crystal, space group, system, theory, remark, result
NbV2MoO6, R3, "Zr_Nb, substituted fraction x = 1/4", r2SCAN+rVV10, "doubtful: the moment doesn't fit the electron count, so bands are partly filled on this k-mesh", theoretical energy of the lowest unoccupied state relative to the highest occupied state 0.000 eV
AlP, I-4m2, "Pb substituting for Al, under -0.8% of biaxial strain in the (001) plane, 12.5% Pb", PBEsol+D3(BJ), -, theoretical energy of the lowest unoccupied state relative to the highest occupied state 0.000 eV
wurtzite InN, P63mc, "Cd_In, Cd doping level: 12.5%", DFT-r2SCAN, -, theoretical energy of the lowest unoccupied state relative to the highest occupied state 0.000 eV
GaAlO3, R32, "P_O (site 1 of 2), substituted fraction x = 1/24", HSE06@PBE, -, theoretical energy of the lowest unoccupied state relative to the highest occupied state 1.851 eV; total spin magnetic moment of the cell 1 μB; largest local magnetic moment (spin contribution) 0.279 μB
In3P2Sb, P3m1, "neutral P_Sb, calculated in a cell of 24 atoms", PBE+D3(BJ), -, theoretical energy of the lowest unoccupied state relative to the highest occupied state 0.000 eV
WMo3SeTe7, P3m1, "neutral Mo vacancy (site 1 of 3), 36-atom cell", DFT-HSE06, "doubtful: the moment doesn't fit the electron count, so bands are partly filled on this k-mesh", theoretical energy of the lowest unoccupied state relative to the highest occupied state 0.000 eV; total spin magnetic moment of the cell 2.5 μB; largest local magnetic moment (spin contribution) 0.370 μB
Cd2Zn3Se2Te3, R3m, "P_Te (next to 1 Cd and 3 Zn), P doping level: 16.7%", DFT-PBE, -, theoretical energy of the lowest unoccupied state relative to the highest occupied state 0.000 eV
Al2CO, Ima2, "Cl_O (site 2 of 2), substituted fraction x = 1/8", DFT-r2SCAN, -, theoretical energy of the lowest unoccupied state relative to the highest occupied state 0.000 eV
MgZnSe2, P3m1, "neutral Zn_i, calculated in a cell of 36 atoms", HSE06@PBE, "doubtful: the step to a band edge, which was taken from another method's bands, may not hold here", theoretical energy of the lowest unoccupied state relative to the highest occupied state 0.759 eV
1T-SnSe2, P-3m1, "neutral Sn_Se, calculated in a cell of 27 atoms", PBE+D3(BJ), -, theoretical energy of the lowest unoccupied state relative to the highest occupied state 0.000 eV
In4GaAlAs6, P3m1, "Sn_In (site 3 of 4), substituted fraction x = 1/12", DFT (LDA), -, theoretical energy of the lowest unoccupied state relative to the highest occupied state 0.000 eV
CrAsBr, R3m, "Si substituting for As (site 2 of 2), 25% Si", DFT-PBEsol, -, theoretical energy of the lowest unoccupied state relative to the highest occupied state 0.000 eV
KPd2O3, R-3m, -, vdW-DF-C09, -, theoretical energy of the lowest unoccupied state relative to the highest occupied state 0.307 eV
hexagonal GeSb4Te7, P-3m1, "P_Te (site 1 of 4), substituted fraction x = 1/28", rVV10, -, theoretical energy of the lowest unoccupied state relative to the highest occupied state 0.000 eV
GeSi2N4, I-42d, "vanadium substituting for germanium, substituted fraction x = 1/4", DFT-HSE06, -, theoretical energy of the lowest unoccupied state relative to the highest occupied state 2.291 eV; total spin magnetic moment of the cell 1 μB; largest local magnetic moment (spin contribution) 0.986 μB
Ga7AlP3As5, Pm, "Si_Ga (site 4 of 7), Si doping level: 14.3%", MS2, -, theoretical energy of the lowest unoccupied state relative to the highest occupied state 0.000 eV
Sn4S5Se3, P1, "Sb substituting for Se (site 1 of 3), 1 in 6", DFT-HSE06, "doubtful: the step to a band edge, which was taken from another method's bands, may not hold here", theoretical energy of the lowest unoccupied state relative to the highest occupied state 0.000 eV
SnGe2Sb6S3Te9, Cm, "neutral Sn interstitial, 42-atom cell", rVV10, -, theoretical energy of the lowest unoccupied state relative to the highest occupied state 0.000 eV
Cu2GeSe3, Cc, "neutral V_Cu (site 1 of 2), calculated in a cell of 36 atoms", DFT-PBE, -, theoretical energy of the lowest unoccupied state relative to the highest occupied state 0.000 eV
In2GaPAs2, P3m1, "Pb substituting for In (next to 4 As), 1 in 8", vdW-DF-cx, -, theoretical energy of the lowest unoccupied state relative to the highest occupied state 0.000 eV
Mo4STe7, P3m1, "neutral Cu_i, calculated in a cell of 36 atoms", RPBE, -, theoretical energy of the lowest unoccupied state relative to the highest occupied state 0.000 eV
GeCrTe3, -, "vanadium substituting for chromium in a sheet, V doping level: 25%", DFT-HSE06, -, theoretical energy of the lowest unoccupied state relative to the highest occupied state 1.014 eV; total spin magnetic moment of the cell 11 μB; largest local magnetic moment (spin contribution) 3.439 μB
BiSb3Se3Te3, Cm, "neutral Sb_Se (next to 3 Sb), calculated in a cell of 30 atoms", r2SCAN+D4, -, theoretical energy of the lowest unoccupied state relative to the highest occupied state 0.000 eV
cubic RuSe2, -, "Bi_Ru, substituted fraction x = 1/8", DFT-r2SCAN, -, theoretical energy of the lowest unoccupied state relative to the highest occupied state 0.000 eV
MgZnO2, P3m1, "Cu_Mg (site 1 of 3), substituted fraction x = 1/9", DFT-PBE, -, theoretical energy of the lowest unoccupied state relative to the highest occupied state 1.111 eV
wurtzite CdO, -, "neutral O_i, 36-atom supercell at -1% (0001) epitaxial strain", DFT-PBEsol, -, theoretical energy of the lowest unoccupied state relative to the highest occupied state 0.000 eV
YPtSb, F-43m, -, DFT-PBEsol, -, theoretical energy of the lowest unoccupied state relative to the highest occupied state 0.048 eV
BaSrBiCl, P4/mmm, "neutral V_Bi, calculated in a cell of 32 atoms", DFT-r2SCAN, -, theoretical energy of the lowest unoccupied state relative to the highest occupied state 0.000 eV
In2GaAlAs4, R3m, "neutral In-on-As antisite (next to 4 In), 32-atom cell", DFT-r2SCAN, -, theoretical energy of the lowest unoccupied state relative to the highest occupied state 0.000 eV
SC16 GaAs, -, "neutral V_Ga, calculated in a cell of 32 atoms", DFT-r2SCAN, -, theoretical energy of the lowest unoccupied state relative to the highest occupied state 0.000 eV
WMoTe4, P-3m1, "Bi substituting for Te (site 4 of 4), 12.5% Bi", DFT-PBE, -, theoretical energy of the lowest unoccupied state relative to the highest occupied state 0.000 eV
Ga4Al2As5N, Pm, "Sn_Ga (site 2 of 4), substituted fraction x = 1/8", DFT-PBE, -, theoretical energy of the lowest unoccupied state relative to the highest occupied state 0.000 eV